DFT results

initially bare Al(111), after adsorbing 1.2 F per nm², removal of one surface atom as AlF(g), 0.83 nm² cell by r2SCAN+rVV10 (remark: not checked against measurements; an upper bound) → ΔE_removal at the most favorable site found, with any ligands drawn from the surface 2.50 eV
amorphous-state AlOF, reaction Al(NMe2)2* + F* + HNMe2(g) → Al(NMe2)3* + HF(g) at a top Al atom (originally bonded to 4 F and 2 O), reconstructed surface, 1.39 nm² cell by ωB97M-V//r2SCAN+rVV10 (remark: not checked against measurements; a state may be metastable; one site of one small amorphous model) → reaction energy for uptake of the ligand 2.95 eV
amorphous phase of InGaZnO₄ (3 K/ps quench), O atom (bonded to 3 Ga at 1.83 to 1.84 Å), pristine, quenched model 4 by r2SCAN with semicore states (remark: such values missed their lab check; a learned potential made the glass) → C_Q(¹⁷O) 5.18 MHz
pseudomorphic V on Pd(110) by PBEsol (remark: the same calculation in r2SCAN+rVV10 missed its lab check on wetting; the program warned about an electronic state) → adsorption energy per atom of the first monolayer, free-atom reference (positive = exothermic) 6.06 eV